DFT results

When MoCr6Nb (space group P4/mmm, tetragonal) (+3.38% shear strain between [100] and [001]) is calculated with r2SCAN+rVV10, the density of states within about 0.2 eV of the Fermi level is 0.505 states/eV per atom.
We ran r2SCAN+SOC on Ti2Al2WRu3 (space group P4mm) and found that its density of states within about 0.2 eV of the Fermi level is 0.590 states/eV per atom.
When InNiLa2Mg (space group P4/mmm, tetragonal) is calculated with HSE12s, the density of states within about 0.2 eV of the Fermi level is 0.635 states/eV per atom.
When Zr5WZn2 (space group I4/mmm) (-3% biaxial strain in the (110) plane) is calculated with r2SCAN meta-GGA, the density of states within about 0.2 eV of the Fermi level is 1.051 states/eV per atom, the energy relative to the unstrained cell is 2.876 meV/atom and the mean in-plane stress, positive in tension is -1.168 GPa.
When Nb4MgC2As (space group P-6m2) (on the lattice of Nb4ZnC2As) is calculated with BEEF-vdW, the density of states within about 0.2 eV of the Fermi level is 0.340 states/eV per atom.
We ran HSEsol on HfScSb (space group P4/nmm, tetragonal) and found that its density of states within about 0.2 eV of the Fermi level is 0.581 states/eV per atom.
When Ni3CoSi4 (space group R3, rhombohedral) is calculated with DFT (PBEsol), the density of states within about 0.2 eV of the Fermi level is 0.275 states/eV per atom.
We ran DFT (PBEsol) on RhKF6 (space group R-3, rhombohedral) (-2% biaxial strain in the (10-10) plane) and found that its density of states within about 0.2 eV of the Fermi level is 0.819 states/eV per atom, its spin polarisation near the Fermi level is -99.97 %, its largest spin moment on one atom is 1.159 μB, its energy relative to the unstrained cell is 2.166 meV/atom and its mean in-plane stress, positive in tension is -0.771 GPa.